Q: What does HSE06 hybrid DFT give for Bi<sub>Ge</sub> in diamond-cubic Ge in Fd-3m (ground-state configuration in each charge state)?
A: The isotropic principal value of the elastic dipole (positive if it expands the crystal) (charge +1, Fermi level at the valence band top) is 7.7 eV.

Q: What does RPBE//rev-vdW-DF2 give for the reaction Rh(CH2CHCHCH2)Cp(g) + 9 HCOOH(g) → Rh(s) + 18 CO(g) + 29/2 H2(g) (remark: this method missed its lab check, putting depositions too far uphill)?
A: The electronic reaction energy is 17.93 eV, the reaction free energy with each gas at 1 bar (200 °C) is -0.69 eV, the reaction free energy with each gas at 1 bar (300 °C) is -3.79 eV and the reaction free energy with each gas at 1 bar (400 °C) is -6.92 eV.